Simulation summary

We ran r2SCAN meta-GGA on the Ti-Zn-Ga compound Ti6ZnGa [Pm-3] and found that its near-Fermi-level density of states (DOS, window half-width ≈ 0.2 eV) is 0.751 states/eV per atom.
We ran DFT (PBEsol) on Y2OsPt3Si4 (yttrium osmium platinum silicide) [P-4m2] (+1.2% biaxial strain parallel to (001)) and found that its cell volume per atom is 17 Å3/atom.
We ran DFT-LDA on wurtzite InSb [P63mc] (remark: doubtful: it includes the strain energy of another functional's geometry) and found that its total-energy difference E − E_C2/m is -148.8 meV/atom.
We ran r2SCAN meta-GGA on MgAl2GeN4 [I-42m] and found that its effective mass of electrons is 0.34 mₑ.
When MoTlOF2 [Imma] (C2/m-type ordering) is calculated with PBEsol+DMFT, the largest paramagnetic-state d-shell local moment at long times is 0.890 Bohr magnetons, the largest equal-time local magnetic moment of any d shell is 1.889 Bohr magnetons and the effective mass enhancement is 2.106.
When YRh6Ge4 (yttrium rhodium germanide) [P-6m2] is calculated with rMS-RPBEl, the calculated energy band gap is 0.0 eV.
We ran r2SCAN meta-GGA on the Co-Au-Sn-In compound CoAu2SnIn [P3m1] (antiferromagnetic order between adjacent (10-10) planes) and found that its near-Fermi-level density of states (DOS, window half-width ≈ 0.4 eV) is 0.418 states/eV per atom and its maximum atom-resolved spin moment is 1.558 Bohr magnetons.
When Ta3Nb2CrC6 (tantalum niobium chromium carbide) [P3m1] (-4.5% strain along [1-100], no Poisson relaxation) is calculated with optB86b-vdW, the total magnetic moment per atom is 0.1 Bohr magnetons per atom.
We ran PET-OMAD-S (machine-learned potential) on HfV3Pb2C2 [P3m1] and found that its cell volume per atom is 15 Å3/atom.
When LaCuSi [P4/nmm] is calculated with DFT (PBEsol), the near-Fermi-level density of states (DOS, window half-width ≈ 0.2 eV) is 0.652 states/eV per atom.
When WHf2Si2C5 [R3m] is calculated with r2SCAN meta-GGA, the mass per unit volume is 8.377 g cm⁻³, the average nearest-neighbour interatomic distance is 1.969 Å, the lattice constant a is 3.277 Å, the cell length c is 42.01 Å and the mean Hf-site bond distance (CN = 4) is 2.131 Å.
When SrMg2NiF8 (strontium magnesium nickel fluoride) [P2/m] is calculated with SOGGA, the calculated energy band gap is 1.4 eV.